Calculated properties

| Formula | Space group | System | Functional | Remark | Result |
|---|---|---|---|---|---|
| tetragonal perovskite lead titanium oxide | - | substitutional indium impurity at the lead site | DD-RSH-CAM | - | distance between In and its nearest neighbor O in the +1 charge state 2.25 Å; In off-site displacement, q = +1 0.21 Å; distance between In and its nearest neighbor O in the -1 charge state 2.57 Å; In off-site displacement, q = -1 0.09 Å |
| wurtzite BeO | P63mc | In on Be's site | r²SCAN | - | distance between In and its nearest neighbor O in the -3 charge state 2.19 Å; In off-site displacement, q = -3 0.24 Å |
| cubic Y2O3 | Ia-3 | In on Y's site, on the 8a site with 6 O neighbours at a mean 2.28 Å | r²SCAN | - | distance between In and its nearest neighbor O in the 0 charge state 2.23 Å; In off-site displacement, q = 0 0.00 Å; distance between In and its nearest neighbor O in the -2 charge state 2.60 Å; In off-site displacement, q = -2 0.31 Å |
| zirconium oxide | Pca21 | substitutional indium impurity at the zirconium site | HSE | - | distance between In and its nearest neighbor O in the +1 charge state 2.03 Å; In off-site displacement, q = +1 0.29 Å; distance between In and its nearest neighbor O in the -1 charge state 2.10 Å; In off-site displacement, q = -1 0.05 Å |
| alpha-quartz germanium oxide | - | substitutional indium impurity at the germanium site | r²SCAN | - | distance between In and its nearest neighbor O in the +3 charge state 1.97 Å; In off-site displacement, q = +3 2.05 Å; distance between In and its nearest neighbor O in the 0 charge state 1.98 Å; In off-site displacement, q = 0 0.47 Å; distance between In and its nearest neighbor O in the -1 charge state 2.02 Å; In off-site displacement, q = -1 0.17 Å |
| B-niobia | C2/c | substitutional indium impurity at the niobium site | r²SCAN | - | distance between In and its nearest neighbor O in the 0 charge state 2.01 Å; In off-site displacement, q = 0 0.24 Å; distance between In and its nearest neighbor O in the -1 charge state 2.08 Å; In off-site displacement, q = -1 0.11 Å; distance between In and its nearest neighbor O in the -2 charge state 2.05 Å; In off-site displacement, q = -2 0.08 Å |
| tetragonal perovskite barium titanium oxide | - | substitutional indium impurity at the titanium site | r²SCAN | the perfect host is probably unstable at 0 K | distance between In and its nearest neighbor O in the -1 charge state 2.11 Å; In off-site displacement, q = -1 0.09 Å |
| sinoite (disilicon dinitride oxide) | - | substitutional indium impurity at the silicon site | DD-RSH-CAM | - | distance between In and its nearest neighbor O in the +3 charge state 1.98 Å; In off-site displacement, q = +3 2.19 Å; distance between In and its nearest neighbor O in the +1 charge state 1.90 Å; In off-site displacement, q = +1 0.33 Å; distance between In and its nearest neighbor O in the 0 charge state 1.92 Å; In off-site displacement, q = 0 0.34 Å |
| rhombohedral yttrium oxide fluoride | - | substitutional indium impurity at the yttrium site | DD-RSH-CAM | this charge state isn't settled | distance between In and its nearest neighbor O in the +3 charge state 2.10 Å; In off-site displacement, q = +3 0.50 Å; distance between In and its nearest neighbor O in the +2 charge state 2.07 Å; In off-site displacement, q = +2 0.41 Å; distance between In and its nearest neighbor O in the 0 charge state 2.09 Å; In off-site displacement, q = 0 0.13 Å |
| tetragonal hafnium dioxide | - | substitutional indium impurity at the hafnium site | r²SCAN | this charge state isn't settled | distance between In and its nearest neighbor O in the +1 charge state 2.10 Å; In off-site displacement, q = +1 0.05 Å |